{"formula": "hexagonal Ca1 Zn5", "sg": "P6/mmm", "case": "structure optimized with r2SCAN", "xc": "PBEsol", "areal ballistic conductance for transport normal to the (0001) plane [×10¹⁵ S/m²]": 0.586, "areal ballistic conductance for transport normal to the (10-10) plane [×10¹⁵ S/m²]": 0.573, "areal ballistic conductance for transport normal to the (11-20) plane [×10¹⁵ S/m²]": 0.602, "areal ballistic conductance for transport normal to the (10-11) plane [×10¹⁵ S/m²]": 0.669}